K₈LiAlP₄ in C2/m, No. 12 / PET-OMat-S (machine-learned potential) / formation energy from the elements: -0.34 eV atom⁻¹
NaCl-type sodium iodide / PBE+D3(BJ) (remark: doubtful: it includes the strain energy of another functional's geometry) / formation energy from the elements: -1.55 eV atom⁻¹ [measured: formation enthalpy = -1.491 eV/atom (298 K)]
MnCoP in Pnma, No. 62 / r²SCAN (remark: doubtful: it includes the strain energy of another functional's geometry) / formation energy from the elements: -0.66 eV atom⁻¹
θ-Al2O3 in C2/m / GGA-PBEsol / formation energy from the elements: -3.02 eV atom⁻¹ [measured: Al2O3 (α, R-3c): formation enthalpy = -1675.7 kJ/mol]
MgO (magnesium oxide) / SevenNet-0+D3(BJ) (machine-learned potential) / formation energy from the elements: -2.87 eV atom⁻¹ [measured: formation enthalpy = -601.7 kJ/mol, or -3.118 eV/atom (NaCl type, 298 K)]
TiMoN in Imma / GGA-PBEsol / formation energy from the elements: -0.98 eV atom⁻¹
NaLiCu₂Se₂ in P4mm, No. 99 / PET-OMAD-S (machine-learned potential) / formation energy from the elements: -0.61 eV atom⁻¹
La4Zr3O12 in R-3 / GGA-PBEsol / formation energy from the elements: -3.54 eV atom⁻¹
GaAl₄As₅ in I4̄, No. 82 / SevenNet-l3i5+D3(BJ) (machine-learned potential) / formation energy from the elements: -0.42 eV atom⁻¹
WVS₄ in C2/m, No. 12, 2D slab, 1 layer thick / optB88-vdW (remark: doubtful: it includes the strain energy of another functional's geometry) / formation energy from the elements: -0.97 eV atom⁻¹
Mg₃ZnIn₂ in P6̄2m, No. 189 / GGA-PBE / formation energy from the elements: -0.04 eV atom⁻¹
LuYIr₆BC₃ in P6̄m2, No. 187 / SCAN (remark: doubtful: it includes the strain energy of another functional's geometry) / formation energy from the elements: -0.12 eV atom⁻¹
HfW in Cmmm / GGA-PBE / formation energy from the elements: 0.18 eV atom⁻¹
Ge₃N₄ (germanium nitride) in I4̄3d, No. 220 / MACE-MPA-0 (machine-learned potential) / formation energy from the elements: -0.03 eV atom⁻¹ [measured: Ge3N4 (phase not stated): formation enthalpy = -65.3 kJ/mol (298 K)]
Ti₃Zr₂N₅ in C2/m, No. 12 / GGA-PBE / formation energy from the elements: -1.74 eV atom⁻¹
LaBiOSe₂ in P4/nmm, No. 129 / PBE+D3(BJ) / formation energy from the elements: -1.72 eV atom⁻¹
HfTaSi in Ima2, No. 46 / SevenNet-l3i5 (machine-learned potential) / formation energy from the elements: -0.61 eV atom⁻¹
In2Ga2PAs2Sb in Pmm2 / GGA-PBEsol / formation energy from the elements: -0.18 eV atom⁻¹
CsGeBr₂Cl in Cm, No. 8 / PBE+D3(BJ) / formation energy from the elements: -1.53 eV atom⁻¹
W₃MoSi₈ in Immm, No. 71 / vdW-DF-cx (remark: doubtful: it includes the strain energy of another functional's geometry) / formation energy from the elements: -0.42 eV atom⁻¹
Hf₂ZrTa₃N₆ in P3m1, No. 156 / r²SCAN / formation energy from the elements: -1.53 eV atom⁻¹
In2ScAlAs4 in P3m1 / PET-MAD-S 1.6 (machine-learned potential) / formation energy from the elements: -0.58 eV atom⁻¹
CsC₈ (cesium graphite) in P6/mmm, No. 191 / GGA-PBEsol / formation energy from the elements: -0.10 eV atom⁻¹ [measured: CsC8 (phase not stated): formation enthalpy = -83.2 kJ/mol, or -0.0958 eV/atom]
HgPb₂Sn in Cm, No. 8 / GGA-PBEsol / formation energy from the elements: 0.00 eV atom⁻¹